DFT results

formula, space group, case, theory, remark, result
Zr₄AlC₂Sb, P6̄m2, "neutral aluminum on the antimony site, vs. pure elements, 32 atoms/cell", r²SCAN, -, formation energy 0.21 eV
Cd₂SnBr₆ (cadmium tin bromide), C2/m, -, SOGGA, -, theoretical smallest direct gap 2.632 eV
U-W compound U₂W, I4/mmm, "(100)-oriented surface, slab thickness = 8.5 Å", HSE, -, density of states within about 0.2 eV of the Fermi level 0.891 states/eV per atom
MnC4N6, P42/mnm, "P substituting for N (next to 1 C), 1 in 24", GGA-PBEsol, not the ground state, net spin moment of the cell 20 μB; largest spin moment on one atom 4.195 μB
Ru-Pt compound Ru₆Pt, R3̄m, -, HSE12s, -, theoretical band gap 0.00 eV
Pd6BBi2, Fm-3m, -, GGA-PBEsol, doubtful, density of states within about 0.2 eV of the Fermi level 0.506 states/eV per atom
MgZr₃C₂ (magnesium zirconium carbide), P6₃/mmc, "neutral argon interstitial, vs. pure elements, 36 atoms/cell", r2SCAN+D3(BJ)-ATM, -, formation energy 3.38 eV
HfCo2NiSi5, P3m1, "neutral N interstitial, 36-atom cell, from the pure elements", r2SCAN+rVV10, -, formation energy -1.36 eV
In₃FeIr₄O₁₄ (indium iron iridium oxide), R3̄m, -, r²SCAN, -, density of states within about 0.4 eV of the Fermi level 0.448 states/eV per atom; spin polarisation near the Fermi level -37.46 %; largest spin moment on one atom 3.843 μB
In₂O₃ (indium oxide), R3̄, "(112̄0)-oriented surface, slab thickness = 5.5 Å", HSE, -, mean distance to the nearest neighbour 2.063 Å; distance between the film's outermost nuclei 4.374 Å; shortest distance between two atoms 2.002 Å
Ba₃Ti₄O₉ (barium titanium oxide), R3̄m, -, r²SCAN, -, density of states within about 0.4 eV of the Fermi level 0.327 states/eV per atom; spin polarisation near the Fermi level 60.50 %; largest spin moment on one atom 0.710 μB
In5Ga3Se7S, P1, "Cd substituting for Ga (site 2 of 3), 1 in 6", r2SCAN+D3(BJ), -, lattice constant a 3.937 Å; lattice constant b 6.808 Å; lattice constant c 16.77 Å; mean distance from the doped site to its 4 nearest neighbours 2.651 Å; change in volume per atom 0.245 %
Ir-In-Al compound Ir₃InAl₂, P4/mmm, -, MS1, -, density of states within about 0.2 eV of the Fermi level 0.280 states/eV per atom
CaMgPd2Si2, P-3m1, "Pt substituting for Pd, 1 in 18", optB86b-vdW, doubtful: it includes the strain energy of another functional's geometry, substitution energy -0.52 eV
Pb₄Ge₂TeSe₅, C2/m, -, WC, doubtful: it includes the strain energy of another functional's geometry, energy of mixing from Pb2GeTe3 and Pb2GeSe3 in the Immm structure 3.316 meV/atom
Y₃Ag₂Si₄ (yttrium silver silicide), C2/m, "(010)-oriented surface, slab thickness = 6.3 Å", GGA-PBEsol, -, density of states within about 0.2 eV of the Fermi level 0.618 states/eV per atom